Computed values

- Ba2BiScS5 [Cmc21, No. 36]: r2SCAN+rVV10 volume per atom 27 Å3/atom
- PbHgPaBr6 [P-31c, No. 163]: r2SCAN+rVV10 electron occupation of the 6s subshell per lead atom 2.0, occupied Pb 6s band centre relative to the VBM -8.11 eV, electron occupation of the 6p subshell per lead atom 1.3, electron occupation of the 5d subshell per mercury atom 10, occupied Hg 5d band centre relative to the VBM -4.85 eV, electron occupation of the 6d subshell per protactinium atom 2.2